DFT results

According to PET-OMAD-S (machine-learned potential), Si₅CSn₄ (space group R3m) (biaxial ε∥ = +1%, (112̄0) plane) has an energy relative to the unstrained cell of 2.127 meV/atom and a mean in-plane stress, positive in tension of 1.424 GPa.
At the r2SCAN level, Nb₂SrO₆ (space group P3̄1m) (biaxial ε∥ = -0.8%, (0001) plane) shows an energy relative to the unstrained cell of 1.943 meV/atom and a mean in-plane stress, positive in tension of -2.519 GPa.